First-principles data

When orthorhombic CS2 [Cmce, orthorhombic] is calculated with HSE06+D3, the calculated band gap is 4.3 eV.